Calculated properties

Crystal; Method; Remark; Allen-Feldman thermal conductivity (100 K) [W/(m K)]; Allen-Feldman thermal conductivity (150 K) [W/(m K)]; Allen-Feldman thermal conductivity (200 K) [W/(m K)]; Allen-Feldman thermal conductivity (250 K) [W/(m K)]; Allen-Feldman thermal conductivity (400 K) [W/(m K)]; Allen-Feldman thermal conductivity (500 K) [W/(m K)]
non-crystalline Al31.2Y8.8O60; r²SCAN+rVV10; "a learned potential made the glass; this method failed its lab check; its conductivities tend to be low"; 0.482; 0.731; 0.919; 1.06; 1.29; 1.37
non-crystalline Al22.7Zr11Lu4.2O62.2; r²SCAN+rVV10; "a learned potential made the glass; this method failed its lab check; its conductivities tend to be low"; 0.441; 0.663; 0.834; 0.960; 1.17; 1.24